DFT results

Crystal, Symmetry, System, Theory, Lowest optical phonon at the zone centre (negative if imaginary) [cm⁻¹]
Ag₅Zn₄Al, "P4/mmm, no. 123", -, PET-OMAD-S (machine-learned potential), 48.28
C₆H₈N₂, "P2₁/c, no. 14", pressure: 1.5 GPa, PET-MAD-S 1.6+D3(BJ) (machine-learned potential), 81.17
Ca6SnSiO2, P4/mmm, -, SevenNet-l3i5 (machine-learned potential), 54.42
Pb4ZnTe5, C2/m, -, GFN1-xTB (tight binding), 51.06
Ti₃CoBi, "P2₁/m, no. 11", -, PET-OMat-S (machine-learned potential), 64.78
Ti₆Cr₅Al, "Immm, no. 71", -, SevenNet-0 (machine-learned potential), 101.3
SiHBr₃, "P6₃, no. 173", -, r2SCAN+D3(BJ), 32.05
BaSrP₂O₆, "Cm, no. 8", -, MACE-MPA-0 (machine-learned potential), -115.3